Simulation summary

[MS-PBEl] lanthanum aluminum carbide (LaAl2C2) (space group P-3m1), neutral interstitial C, 30-atom cell, from the pure elements (remark: doubtful: it includes the strain energy of another functional's geometry): ΔEf = 2.39 eV
[HSE] CsRb3Cu2P2 (space group Pm), K substituting for Cs, 1 in 4: theoretical largest spacing between adjacent energy levels near the Fermi level = 1.778 eV, theoretical HOMO-LUMO gap = 1.778 eV
[PET-OMat-S (machine-learned potential)] β1-AlCu3 (space group Fm-3m), substitutional Mo on the Al site, 1 in 8: substitutional energy = 2.65 eV
[HSE] AgZn4 intermetallic (space group C2/m), (1 1 0) face, 10.5 Å film (remark: doubtful: it includes the strain energy of another functional's geometry): surface energy = 0.75 J/m^2
[r²SCAN+SOC] rhombohedral Sb, substitutional Au, 6.25% Au: DOS near EF (about ±0.4 eV) = 0.377 states/eV per atom
[r²SCAN] ordered Ga1.5Al0.5NSb (space group P1), neutral Sb on the Ga site (site 6 of 6), 32-atom cell, from the pure elements: ΔEf = 2.04 eV
[DD-r²SCANH] Ba3SiO5 (space group I4/mcm), Sr substituting for Ba (8-fold site), 1 in 12: theoretical largest spacing between adjacent energy levels near the Fermi level = 6.231 eV, theoretical HOMO-LUMO gap = 6.231 eV
[MACE-MPA-0+D3(BJ) (machine-learned potential)] Zn3Cd3TeS3Se2 (space group Cm), neutral vacancy on the S sublattice (site 3 of 3), 36-atom cell, from the pure elements: ΔEf = 2.61 eV
[PET-OMAD-S (machine-learned potential)] HfPdCuIn (space group F-43m), (110) surface, 6.8 Å film: surface energy = 1.50 J/m^2
[r²SCAN] Hf5In2 intermetallic (space group C2/m), (1 0 0) face, 6.3 Å film: surface energy = 1.83 J/m^2
[HSE] AlGa4N3P2 (space group C2), (1 0 0) face, 3.8 Å film: E_vac − E_CBM = 4.54 eV
[LDA] RhInBi intermetallic (space group F-43m), substitutional Fe on the Rh site, 1 in 8 (remark: doubtful: it includes the strain energy of another functional's geometry): substitutional energy = 1.70 eV
[r²SCAN] IrRh2Ni2Al5 intermetallic (space group P4/mmm), (1 1 0) face, 4.2 Å film: DOS near EF (about ±0.2 eV) = 0.507 states/eV per atom
[r²SCAN+SOC] Y2ZrRh3 (space group P-3m1): DOS near EF (about ±0.4 eV) = 0.581 states/eV per atom
[GGA-PBEsol] thallium mercury selenide (Tl2HgSe2) (space group Pbam), (0 1 0) face, 5.7 Å film: VBM depth below vacuum = 4.76 eV
[BEEF-vdW] CoAu2Cu3Sn6 intermetallic (space group P3m1), neutral vacancy on the Au sublattice (next to 1 Co, 1 Cu and 6 Sn), 36-atom cell: DOS near EF (about ±0.4 eV) = 0.467 states/eV per atom
[GW (G₀W₀@r²SCAN)] Al2GeS (space group I-42d): theoretical Eg (direct) = 2.183 eV
[GGA-PBEsol] zinc antimonide (ZnSb2) (space group P21/c), (0 0 1) face, 4.3 Å film: surface energy = 0.46 J/m^2
[GGA-PBEsol] Cd5MgS4Te2 (space group P3m1), neutral vacancy on the S sublattice (site 2 of 4), 36-atom cell: theoretical largest spacing between adjacent energy levels near the Fermi level = 0.268 eV, theoretical HOMO-LUMO gap = 0.268 eV
[TASK] gallium aluminum antimonide (Ga2AlSb3) (space group Cmc21), (1 0 0) face, 13.0 Å film: E_vac − E_CBM = 3.28 eV
[HSE] AgCu5 intermetallic (space group Cmmm), (0 1 0) face, 16.4 Å film: workfunction = 4.26 eV
[PET-OMat-S (machine-learned potential)] V4Pd3AuNi16 intermetallic (space group P-43m): transverse elastic wave velocity in the polycrystal = 3.179 km/s, Debye temperature ΘD from the average sound velocity = 461.0 K
[HSE12] Cu3GeO4 (space group Pmn21), (1 1 0) face, 8.3 Å film (remark: doubtful): E_vac − E_CBM = 5.05 eV
[LDA] Hf3Co intermetallic (space group Cmcm), neutral vacancy on the Co sublattice, 24-atom cell, Co-rich (remark: doubtful: it includes the strain energy of another functional's geometry): ΔEf = 2.12 eV
[HSE] InGa6As7 (space group I-4m2), neutral As vacancy (site 2 of 4), 28-atom cell: theoretical largest spacing between adjacent energy levels near the Fermi level = 0.689 eV, theoretical HOMO-LUMO gap = 0.000 eV
[BEEF-vdW] VW, (100) film, about 8 Å thick, with Ta for the outermost V: DOS near EF (about ±0.2 eV) = 1.066 states/eV per atom
[LDA] ordered Hf0.75Ti0.25Te2, substitutional Bi on the Te site (next to 3 Hf) in a sheet, 1 in 24 (remark: doubtful: it includes the strain energy of another functional's geometry): substitutional energy = 1.70 eV
[GGA-PBEsol] potassium aluminum hydride (K2AlH5) (space group P4/mmm), neutral vacancy on the H sublattice (2-fold site), 32-atom cell, from the pure elements: ΔEf = 1.37 eV
[HISS] HfTi6Sn4 intermetallic (space group R-3m), (10-11) face, 9.5 Å film: workfunction = 3.85 eV
[SevenNet-l3i5 (machine-learned potential)] Zn4Ir4Y3LaCa4 (space group C2): incompressibility = 64 GPa
[GGA-PBEsol] ordered In0.6Al0.4P0.2As0.8 (space group Imm2): incompressibility = 64 GPa
[PET-OMat-S (machine-learned potential)] PdTe2 (space group P-3m1), Au substituting for Pd, 1 in 9: substitutional energy = 0.75 eV